| Crystal | Symmetry | System | Functional | Remark | ²⁹Si Fermi contact term [MHz] | ²⁹Si dipolar hyperfine coupling T (A∥ = a_iso + 2T) [MHz] |
|---|---|---|---|---|---|---|
| 4H-SiC | P63mc | B–O complex (B(C)–O(i)), 4H polytype, charge 0, spin 1/2, on the hexagonal site of C, about Cs symmetry, nucleus: Si with 1 O at 1.63 Å and 3 C at 1.85 Å, 2.68 Å from the atom with the most spin | r2SCAN on HSE06 geometries | this charge is never the stable one; the isotropic part lacks core polarization | -61.2 | -5.08 |
| Si-I | - | substitutional Pd (Pd(Si)), charge +1, spin 1/2, about C3v symmetry, nucleus: Si with 3 Si at 2.34 to 2.38 Å and 1 Pd at 2.38 Å, 3.99 Å from the atom with the most spin, mean of 3 alike | DD-PBE0 on HSE06 geometries | rough, as it's sensitive to the k-mesh; the isotropic part lacks core polarization | -8.83 | -3.69 |